Computed values

Task: estimate the r2SCAN+rVV10 result for the reaction TiCl4 → TiCl3* + Cl* at a full inhibitor layer of bis(dimethylamino)dimethylsilane (bound by SiMe2(NMe2)2 → SiC6H17N2* + ½ H2; 1.9 per nm²), less one molecule per cell, on bare Ru(0001) surface (1.57 nm² supercell).
Answer: Bader net atomic charge of the reacting Ru at the saddle point 0.06 e, Bader net atomic charge of the reacting Ti at the saddle point 1.68 e and Bader net atomic charge of the reacting Cl at the saddle point -0.59 e